Task: estimate the r2SCAN result for LaRuSn2 in Cmcm.
Answer: formation energy from the elements -0.6 eV/atom